At the rev-vdW-DF2//r²SCAN+rVV10 level, the removal of one surface atom as SnBr4(g) on initially bare rutile SnO2(110), after replacing 7.0 O per nm² by 2 Br each (1.29 nm² cell) (remark: not checked against measurements; a rebuilt layer, which a real surface needn't reach; an upper bound; sensitive to the slab's thickness) shows a ΔE_rem (minimum over sites found, any ligands supplied by the surface) of 1.19 eV. According to r²SCAN with HSE06 band edges, bismuth replacing aluminum in ordered In₀.₂₅Al₀.₇₅As [P4̄3m] (atomically ordered alloy) has a highest thermodynamically stable charge state of 2 e and a minimum stable charge q_min of 0.00 e. According to PBE0-D3(BJ)//ωB97X-D3(BJ), the gas-phase reaction MoH2Cp2 + SiH(OSiH3)3 → MoH(Si(OSiH3)3)Cp2 + H2 (second reactant: a molecular model of a hydride; surface modeled: silica) (remark: not checked against measurements) has a ΔH_rxn at 298 K of -52.5 kJ/mol. At the RPBE on r²SCAN geometries level, germanium replacing silicon in IrSi [Pnma] (remark: not checked against measurements) shows a solution energy of Ge relative to bulk Ge and bulk Si of 0.78 eV. At the RPBE at r²SCAN's lattice level, a vacancy–carbon defect pair (V_P–C_P) in InP (charge 0, C1 symmetry, local vibrational mode: the 3rd highest of 3, mainly a stretch of In-C) shows a vibrational wavenumber in the harmonic approximation using a cell with 64 sites and a single k point of 472 cm-1. At the r²SCAN+rVV10 level, the band of the umbrella of CH3 bonded to C (mixed with the wag of CH2 bonded to C and O; 3 modes per cell) at the reacting site after the step O-H* + Hf(OEt)4 → O-Hf(OEt)3* + EtOH on (101)-oriented alpha-cristobalite SiO₂ with 4.9 Q3 Si-OH surface sites per nm² (simulation cell of 1.6 nm²) (remark: the product may have lower forms) shows a relative contribution of the named vibration to the band of 64 %. At the optB88-vdW//rev-vdW-DF2 level, Hf(NH₂)I₄* → HfI₄* + NH₂* on Hf/N-terminated HfN(100) (remark: the same calculation in rev-vdW-DF2 missed its lab check) shows an activation energy (Ea) relative to the adsorbed reactant state of 1.00 eV. At the rev-vdW-DF2 on r²SCAN+rVV10 geometries level, single Cd atom on freestanding 1H-MoSe₂ monolayer with an Se divacancy formed by removing the top and bottom Se atoms of one column (remark: not checked against measurements; assumes that the spin changes freely) shows a barrier to cross the sheet from its landing position of 2.18 eV. According to DD-PBE0 on r²SCAN+rVV10 geometries, perovskite SrZrO3 with 1 Al for Zr and 1 F for O in 8 formula units (lowest arrangement found, stress-free, space group P1) (remark: not checked against measurements) has a calculated energy gap of 5.68 eV. At the ωB97M-V/SMD//B3LYP-D4 level, TS1 for Si–O cleavage by H₃PO₄ in the SiO₂ cluster model Si(OH)₂F-OSi(OH)₃ in aqueous solution (no further explicit waters, etchant at 1 mol/L, associative path; at this point: Si-O forms) shows a bond order (Wiberg) of the Si–O linkage to the departing fragment of 0.69, an IAO net charge q(Si) of the central atom of 1.96 e, an IAO charge on the leaving O of -1.02 e and a Wiberg bond order of the Si–O bond being formed of 0.27. At the rev-vdW-DF2 level, the band of the bend of GeH bonded to three Ge (2 modes per cell) beside the reacting site before the step GeH4(g) → GeH3* + H* (at two bonded surface atoms (bare Ge and bare Ge)) on (110)-oriented germanium with hydrogen surface termination outside the reaction site (simulation cell of 1.4 nm²) (remark: not checked against measurements) shows a per-cell infrared absorption intensity for light polarized normal to the surface of 1.6 km/mol. At the HSE06 + one-dimensional multiphonon theory level, Co on Mg's site in MgO [Fm-3m] (net spin 0 μB at charge +1 and 1 μB at charge 0, in a metastable form at charge 0) (remark: the spin is unsure; a lower electronic state was found; a real capture probably passes through an excited state; from an extrapolated curve; other routes probably dominate; such values missed their lab check badly, and real capture can be far faster) shows a direct non-radiative multiphonon capture cross-section for electrons at 300 K, defect initially in charge state +1 of 9.9e-23 cm², a direct non-radiative multiphonon capture cross-section for electrons at 150 K, defect initially in charge state +1 of 7.6e-23 cm², a direct non-radiative multiphonon capture cross-section for electrons at 450 K, defect initially in charge state +1 of 3.2e-22 cm², an electron trapping coefficient at 300 K via direct multiphonon emission, trap charge state +1 prior to capture of 1.9e-15 cm³/s and a thermal activation energy of σn near 300 K, electron capture at q = +1 of 0.05 eV.